Within RPBE at r²SCAN's lattice, a B interstitial (B_i) in low quartz (silica) (charge +3, C2 symmetry, local vibrational mode: the 2nd highest of 4, in a phonon gap) (remark: its lab check passed, but had no case like this) is found to have a mode frequency (harmonic) of 921 cm-1.
The band of the antisymmetric deformation of SiH3 bonded to Si (2 modes per cell) at the reacting site after the step Si2H6(g) → Si2H5* + H* (at an adatom and the nearest rest atom (bare Si and bare Si)) on clean Si(111)-2×2 with adatoms (1.5 nm² surface cell) was studied in DFT (PBEsol) (remark: the product may have lower forms), where its intensity-weighted mean harmonic frequency equals 871 cm-1.